Computed values

compound & space group & case & theory & remark & result \\
\hline
Mo(CH3NCH2)(N(CH3)2)3 adsorbed on Mo/N-terminated β-Mo2N(001) & - & - & rev-vdW-DF2 & - & net Bader charge of the adsorbate -0.83 e; Δφ on adsorption at 1.62 nm² per adsorbate -0.70 eV; highest unscaled harmonic adsorbate frequency ω_max 3112 cm-1 \\
Ti/1T-PtSe2 monolayer with one upper-face Se monovacancy (one Ti atom, no substrate) & - & landing site when arriving from above, periodic 47-atom sheet & r²SCAN+rVV10 & - & top filled electronic level, measured from the vacuum level on the side where the atom sits -5.56 eV; E_LUMO − E_vac (atom side) -4.30 eV \\
gaseous IrHF3 & - & name: trifluorohydridoiridium & CCSD(T)//ωB97X-D3(BJ) & not checked against measurements & ionisation energy (vertical) 10.84 eV; first adiabatic ionization energy 10.18 eV; vertical electron affinity 2.52 eV; adiabatic electron affinity EA_ad 3.86 eV; first VDE of the corresponding monoanion 4.52 eV \\
Y-doped tetragonal (P42/nmc) Hf0.5Zr0.5O2 with Y on 6.25% of cation sites and compensating vacancies on 1.56% of O sites & - & in-plane lattice fixed to the polar phase's (111) plane at +1% biaxial strain, most stable orientation of this phase, one Hf15Zr15Y2O63 special quasirandom structure & HSE06 on r²SCAN+rVV10 geometries & not checked against measurements; the tetragonal cell is distorted, and is tetragonal only on average & theoretical energy gap (counting any defect levels) 5.7 eV \\
C on Si's site near the interface of SiO2 on 4H-SiC(1-100) & - & 2.0 Å into the 4H-SiC from interface 1, at a site bonded to 4 C & r2SCAN & one site in one model; shallow levels aren't counted & favored charge state with the Fermi energy at the 4H-SiC VBM 1 e; q at E_F = E_CBM (4H-SiC) -1 e \\
amorphous indium gallium zinc oxide with an atomic ratio of In:Ga:Zn = 2:1:3 & - & O atom (bonded to 1 In and 2 Zn; to 2 In and 2 Zn without the defect; 2.00 Å from the defect) at interstitial H (charge -1; as a hydroxyl; nearest metals In at 2.5 Å, Zn at 2.7 Å, In at 2.8 Å, In at 2.8 Å and In at 3.1 Å) & r2SCAN & not checked against measurements; a learned potential made the glass; it may ionize in a larger cell; metals trap two of the electrons, and in HSE06 such forms are almost never as stable as charge +1; includes a lasting rearrangement of the glass; without the cell's charged background, about 0.2 eV higher per unit of positive charge; with the core hole its sign may differ & initial-state O 1s core-level binding energy shift relative to the O average in the defect-free film -0.48 eV; O 1s binding energy shift in the initial-state approximation, relative to the same atom without the defect -0.03 eV \\
glassy Ga2O3 & - & O atom (neighbours Ga at 1.89 Å (which has 4 O), Ga at 1.95 Å (4 O), Ga at 1.99 Å (5 O); H at 1.54 Å; 1.54 Å from the defect) with the most spin in its sphere at interstitial H (charge 0; as H on metal; nearest metals Ga at 1.8 Å, Ga at 1.9 Å, Ga at 2.4 Å, Ga at 2.9 Å and Ga at 3.0 Å) & r2SCAN & a learned potential made the glass; the structure isn't a minimum in HSE06; this form is never the stable one in HSE06 & ¹⁷O isotropic hfcc -168 MHz; ¹⁷O hyperfine principal value (smallest in magnitude) -126 MHz; principal ¹⁷O hyperfine coupling constant of intermediate magnitude -127 MHz; ¹⁷O hyperfine coupling A_zz (largest-magnitude principal value) -251 MHz \\
transition state of the gas-phase ligand exchange Si(CH3)3(N(CH3)2) + Zn(C2H5)2 → Si(CH2CH3)(CH3)3 + Zn(N(CH3)2)(C2H5) & - & on the S = 0 spin surface & ωB97X-D3(BJ) & - & bond-forming Zn···N distance 1.97 Å; MBO of the forming Zn–N bond 0.52 \\
process HfOBr2(g) + e⁻ → HfBr2(g) + O⁺(g) + 2e⁻ & - & - & CCSD(T)//ωB97X-D3(BJ) & not checked against measurements & thermodynamic energy threshold E_thr at 0 K 20.83 eV \\
gas-phase reaction [MgEt2]2 → 2 MgEt2 & - & - & ωB97M(2)//PBE0-D3(BJ) & not checked against measurements & dissociation enthalpy at 298 K 106.2 kJ/mol \\
Cu-atom interstitial in amorphous SiCN:H film material with hydrogen concentration of 39 at.% & - & charge q = -1, E_F − E_VBM = E_g/2, mean of the per-cell minimum-energy sites & r2SCAN & not checked against measurements; the glass is a bond-switching model & solution energy with bulk copper as the reference state 1.73 eV; solution energy with a gas-phase Cu atom as reference -2.16 eV \\
gas-phase reaction SiCl(CH3)3 → C2H6 + SiClCH3 & - & - & CCSD(T)//PBE0-D3(BJ) & not checked against measurements & enthalpy of reaction at 298 K 246.2 kJ/mol \\
gaseous Co(acac)2 & - & acac: acetylacetonato & ωB97M-V//PBE0-D3(BJ) & - & ground-state spin multiplicity 4 \\
2×1-reconstructed Si(001) with rebonded SB steps, otherwise H-terminated & - & reaction SiCl2(g) → SiCl2* (addition to dangling bonds; the Si atom bridges the two sites) at two neighbouring rebonded atoms at a step's foot (bare Si and bare Si), surface supercell of 4.73 nm² & HSE06-D3(BJ)//r²SCAN+rVV10 & not checked against measurements; one of the step's bonds has already formed & E_ads of the unreacted molecule (negative = bound) -1.98 eV \\
amorphous In-Ga-Zn oxide (In:Ga:Zn = 1:2:1) & - & O atom (bonded to 1 In and 2 Ga at 1.85 to 2.23 Å) (the lower in coupling of 2 such), defect-free, quenched sample 1 & r²SCAN with semicore states & such values missed their lab check; a learned potential made the glass & ¹⁷O quadrupolar coupling constant C_Q 4.50 MHz \\
H-passivated AlN(0001) & - & reaction H(g) + H* → H2(g) (abstraction by a radical) at a surface Al atom, 0.75 ML H coverage, 1.00 nm² surface cell & r²SCAN+rVV10 & - & zero-point energy correction to the reaction energy from the separated reactants to the separated products 0.07 eV \\
NiSi & Pnma & Mg migration by the vacancy mechanism, on Si's site, paired with a vacancy of Si, axes b < a < c & r2SCAN & not checked against measurements; an upper bound; activation energies built on it missed their lab check & migration energy along [010] 1.45 eV; upper limit on the migration energy for diffusion in all three dimensions 1.74 eV; energy of the highest solute–vacancy exchange transition state above the lowest-energy solute–vacancy pair 0.31 eV \\
atomic Si adsorbed on Al-terminated RuAl(100) & - & - & RPBE//rev-vdW-DF2 & the same calculation in rev-vdW-DF2 missed its lab check & formation energy ΔE_f with respect to gaseous SiH4 and H2 0.08 eV \\
BCl3 adsorbed on bare InP(110) & - & coverage 0.68 per nm², intact & r²SCAN+rVV10 & this method missed its lab check & adsorbate binding energy E_b (more negative = stronger binding) -1.45 eV \\
gas-phase ligand exchange RhCp(CO)2 + AlCl3 → RhCl(CO)2 + AlCpCl2 & - & - & PW6B95-D3(BJ)//ωB97X-D3(BJ) & not checked against measurements & H(TS) − ΣH(isolated starting reactants) at 298 K for step 1 of 2 on the singlet path 9.4 kJ/mol \\
AlFI3 adsorbed on Al-terminated Al3Ta(110) & - & - & r²SCAN+rVV10//rev-vdW-DF2 & the same calculation in rev-vdW-DF2 missed its lab check; an adsorbate has partly split; some starts fell apart, so it may be short-lived & E_form using solid Al and HF, HI and H2 gases as references -6.87 eV \\
AlSb & - & point defect Ru_Al, atoms exchanged with reservoirs of the pure elements & r²SCAN+rVV10 with HSE06 band edges & not checked against measurements & formation energy with the Fermi level at midgap 2.64 eV; energetically most favorable charge state, Fermi level halfway between VBM and CBM 0.00 e \\
amorphous indium gallium zinc oxide with an atomic ratio of In:Ga:Zn = 2:1:1 & - & O atom (bonded to 3 In; 3.00 Å from the defect) at an O vacancy holding one H (charge -1; as H on metal; the missing O was bonded to 4 In; nearest metals In at 1.9 Å, In at 2.4 Å, In at 2.7 Å, In at 2.9 Å and In at 3.5 Å) & r2SCAN & not checked against measurements; a learned potential made the glass; it may ionize in a larger cell; metals trap two of the electrons, and in HSE06 such forms are almost never as stable as charge +1; without the cell's charged background, about 0.2 eV higher per unit of positive charge; with the core hole its sign may differ & initial-state O 1s core-level binding energy shift relative to the O average in the defect-free film -0.30 eV; O 1s binding energy shift in the initial-state approximation, relative to the same atom without the defect 0.06 eV \\
pseudomorphic Al on TiN(111), with a full layer of O in the places of the next N & - & 1 monolayer & r²SCAN+rVV10 & an idealized termination & E_vac − E_F 3.42 eV; d_min(first layer–O_sub) 1.83 Å; atoms-in-molecules (AIM) charge per atom of the first layer 0.59 e; top-layer spin magnetic moment per atom (Hirshfeld, absolute value) 0.00 μ_B \\
F⁻-induced Si–C bond scission in SiF3–CH3 (low-k SiCOH cluster model) in aqueous solution & - & 1 further explicit water, etchant at 1 mol/L, associative path & ωB97M-V/C-PCM//B3LYP-D4 & this method missed its lab check; with so few waters the separated reactants lie too high, so the etchant seems too reactive & ΔG‡ at 25 °C (maximum rise in G from the reactants or any prior minimum) 129.3 kJ/mol; lg(k/s⁻¹) per bond from Eyring theory at 25 °C and c(etchant) = 1 mol/L -9.9 \\
hexagonal Si3Ti5 & P6_3/mcm & point defect W_Si & r2SCAN & - & μ(W) 0.0 μ_B; defect relaxation volume 5.7 Å³; minimum W-Ti distance 2.60 Å; minimum W-Si distance 2.78 Å \\
clean Mo(110) surface & - & reaction MoO2Cl2 → MoOCl2* + O* at a full inhibitor layer of HCOOH (bound by HCOOH → CHO2* + ½ H2; 7.2 per nm²), 1.54 nm² supercell, gas pressure 10 Pa & transition-state theory on rev-vdW-DF2//r²SCAN+rVV10 & not checked against measurements; from a constrained structure, not a true saddle; the adsorbed precursor is ionized, so this holds only at about one per cell; the product can fall back, so it assumes a further step that takes 1 s; with estimated vibrations & log10(r_net / s⁻¹) per site at 250 °C, competing reactions neglected -11.5; log10(r_net / s⁻¹) per site at 400 °C, competing reactions neglected -12.2; log10(r_net / s⁻¹) per site at 550 °C, competing reactions neglected -12.5 \\
freestanding (111)-oriented monoclinic ZrO2 (P21/c) thin film with a thickness of 5 cation layers & - & clean surface, 2×1 supercell & r²SCAN+rVV10 & not checked against measurements; the k-mesh can miss a band edge & ionisation potential averaged over the two faces 7.11 eV; EA (average of both surfaces) 2.88 eV; theoretical energy gap (counting any surface states) 4.2 eV \\
B4C & Cm & Sb on C's site, on the 2a site with 6 B neighbours at a mean 1.74 Å & r²SCAN with HSE06 band edges & the host's gap may be too narrow; this method missed its lab check & E(+/-) - E_VBM 2.94 eV; E_CBM - E(+/-) 0.86 eV \\
clean Ir(111) surface & - & F atom (in F5Mo; bonded to Mo, and to Ir of the surface; one of 2 alike) of the adsorbed product of the step MoF6 → MoF5* + F*, surface concentration Γ = 0.98 nm⁻² & r²SCAN+rVV10 & the product may have lower forms & F-Mo bond distance 2.16 Å; F–Ir bond length to the surface 2.08 Å; height z (z = 0 at the top heavy atom of the adsorbate-free surface) 2.1 Å \\
bare a-Al2O3 & - & RuO4 adsorbed, supercell area of 1.11 nm² & transition-state theory on r²SCAN+rVV10 & one patch of a glass that a learned potential made & Arrhenius activation energy for molecular desorption (250 °C) 1.53 eV; log10 of the prefactor of molecular desorption in s⁻¹ at 250 °C 17.5; base-10 logarithm of the rate constant for desorption of the intact molecule in s⁻¹ at 150 °C -0.7; base-10 logarithm of the rate constant for desorption of the intact molecule in s⁻¹ at 250 °C 2.8; base-10 logarithm of the rate constant for desorption of the intact molecule in s⁻¹ at 350 °C 5.1; base-10 logarithm of the rate constant for desorption of the intact molecule in s⁻¹ at 450 °C 6.8 \\
rutile GeO2 & P4_2/mnm & v_O–As_Ge center, charge state +1 & r2SCAN & such values missed their lab check & ΔE_B(O 1s) relative to the perfect crystal (initial state, mean of 2 atoms 2.9 Å from the defect centre) 0.55 eV; ΔE_B(O 1s) relative to the perfect crystal (initial state, mean of 2 atoms 3.3 Å from the defect centre) 0.64 eV; initial-state O 1s core-level binding energy shift relative to the pristine crystal for an atom 3.6 Å from the defect center 0.42 eV; initial-state Ge 2p core-level binding energy shift relative to the pristine crystal for an atom 3.7 Å from the defect center 0.21 eV; initial-state O 1s core-level binding energy shift relative to the pristine crystal for an atom 4.5 Å from the defect center 0.70 eV \\